| Crystal | Method | Al-H distance in the transition state (breaking bond) [Å] | Magnitude of the transition state's imaginary frequency (rigid slab) [cm-1] | Net Bader charge on the adsorbate in the transition state [e] | Zero-point correction to the forward barrier [eV] |
|---|---|---|---|---|---|
| reaction AlH2(N(CH3)2)* → AlH(N(CH3)2)* + H* on Al-terminated D023-ZrAl3(110) | rev-vdW-DF2 | 3.27 | 281 | -1.21 | -0.06 |